Simulation summary

compound, space group, system, method, remark, result
Pb2Zn2STe3, "Pm, #6", -, r²SCAN, -, mean electron effective mass 0.17 m_e
Hg2SeS, Cmmm, -, r2SCAN+D3(BJ)-ATM, -, energy of mixing from HgS and HgSe in the P42/mnm structure 1.944 meV/atom
Nb3Cr, "P4/mmm, #123", -, HISS, -, density of states within about 0.2 eV of the Fermi level 0.797 states/eV per atom; mean Fermi velocity 5.523 10⁵ m/s
CuNb2S5O, P1, -, GGA-PBEsol, -, volume 20.6 Å³/atom
CdHfO3, "R3c, #161", -, MACE-MPA-0 (machine-learned potential), -, volume 13.0 Å³/atom
AuZn, "Pnma, #62", -, GGA-PBEsol, without LO-TO splitting, highest zone-center phonon frequency 206 cm-1
Ba2TiTaO6, "P4/mmm, #123", -, GGA-PBEsol, -, volume 13.1 Å³/atom
B3GaN4, P3m1, -, GFN1-xTB (tight binding), -, volume 7.3 Å³/atom
In2Al2Te5S, "Cm, #8", -, r2SCAN+D3(BJ), -, volume 31.5 Å³/atom
CaLa2VO6, "R-3, #148", -, r²SCAN, -, largest spin moment on one atom 0.828 μB
V5Pd, Cmmm, -2.25% uniaxial strain along [001], r2SCAN+rVV10, -, "density of states within about 0.2 eV of the Fermi level 0.826 states/eV per atom; energy relative to the unstrained cell 4.778 meV/atom; uniaxial stress, positive in tension -5.169 GPa"
cubic perovskite CsCaBr3, -, -0.5% [001] uniaxial strain, GGA-PBEsol, -, "energy relative to the unstrained cell 0.162 meV/atom; uniaxial stress, positive in tension -0.244 GPa"
KInCl3, "R3, #146", +1% (0001) biaxial strain, r²SCAN, -, volume 31.8 Å³/atom
Si3C, "P3m1, #156", at a pressure of 10 GPa, GGA-PBEsol, -, "density of states within about 0.2 eV of the Fermi level 0.322 states/eV per atom; mean Fermi velocity 6.688 10⁵ m/s; Drude plasma energy (mean over directions) 5.767 eV; Drude plasma energy (in the basal plane) 6.288 eV; Drude plasma energy (along c) 4.550 eV; resistivity times mean free path, ρλ (mean over directions) 11.49 10⁻¹⁶ Ω m²"
MgZnIn4O8, "F-43m, #216", -0.75% [111] uniaxial strain, HSE, -, calculated smallest direct gap 3.257 eV
VNbCN, R-3m, -, r²SCAN, -, formation energy -0.88 eV/atom